Calculated properties

| compound | symmetry | case | method | remark | result |
|---|---|---|---|---|---|
| monoclinic ordered WSe1.5Te0.5 | P2/m | As_Te center, 1-in-4 replacement | rVV10 | doubtful: the moment doesn't fit the electron count, so bands are partly filled on this k-mesh | net spin moment of the cell 0.633 μB; largest spin moment on one atom 0.107 μB |
| tetragonal Ba5Bi2O2 | P4/mmm | v_Ba^0 center (13-fold site), cell size N_atoms = 36 | DD-RSH-CAM | doubtful | net spin moment of the cell 2 μB |